{"compound": "ScNiF5", "space_group": "C2/c", "system": "neutral Ni vacancy, 28-atom cell", "method": "r2SCAN", "remark": "not the ground state; doubtful: the run may have ended in a false, metastable or unconverged electronic or spin state", "total magnetization of the cell [μ_B]": 8, "largest atomic spin magnetic moment [μ_B]": 2.149}
{"compound": "tetragonal FeCo2Pt (110) surface", "space_group": "P4mm", "system": "t_film = 7.4 Å", "method": "HSEsol", "remark": "doubtful: it includes the strain energy of another functional's geometry", "surface energy [J/m²]": 2.21}
{"compound": "LaRuIn", "space_group": "P31m", "method": "r2SCAN+SOC", "DOS near EF (about ±0.4 eV) [states/eV per atom]": 0.720}
{"compound": "Hg2As3Br", "space_group": "C2/c", "system": "(110) surface, 12.1 Å film", "method": "r2SCAN", "electron affinity χ [eV]": 4.52}